Mg2Pb2Se3Te (P1), (010) surface, 4.2 Å film by r2SCAN+SOC (remark: doubtful: it includes the strain energy of another functional's geometry) => surface energy per unit area 0.22 J/m²